DFT results

| Formula | Space group | System | Theory | Remark | Result |
|---|---|---|---|---|---|
| 4H-SiC | P63mc | tungsten at the carbon position (W_C), 4H polytype, hexagonal C site, charge state +2, W relaxed off-center, resembling a vacancy-interstitial pair, free-carrier scattering neglected, directionally averaged | HSE06 (partly with r²SCAN force constants) + T-matrix and Boltzmann transport | the same calculation in r2SCAN missed its lab check on dopants that give free carriers; the defect's scattering is probably a little low; rough, as it's largely extrapolated to long waves; from a small supercell, whose images affect the defect strongly | lattice thermal conductivity at room temperature for a defect concentration of 1 × 10²¹ cm⁻³ 25.6 W/(m K) |
| ZnInGaO4 | R3m | silver at the gallium position (Ag_Ga), direction-averaged, ordered cell, neutral charge state, n_def = 1×10^20 cm^-3 | r²SCAN + T-matrix and Boltzmann transport | this method missed its lab check; the real, disordered material conducts heat much less well | κ_ph at room temperature for a 20 nm phonon-boundary scattering length 4.83 W/(m K); κ_ph at room temperature for a 100 nm phonon-boundary scattering length 7.96 W/(m K); κ_ph at room temperature for a 1000 nm phonon-boundary scattering length 13.1 W/(m K) |
| GaN | - | lithium at the gallium position (Li_Ga), neutral defect with 2 unpaired electrons, concentration 1 × 10²⁰ cm⁻³ | r²SCAN + T-matrix and Boltzmann transport | this method missed its lab check; leaves out scattering by the defect's spin or reorientation; the change in the bonds probably reaches beyond the atoms calculated; sensitive to a small gap between the defect's levels | lattice thermal conductivity perpendicular to the c axis at room temperature 91.8 W/(m K); lattice contribution to the thermal conductivity in the c direction at room temperature 86.9 W/(m K) |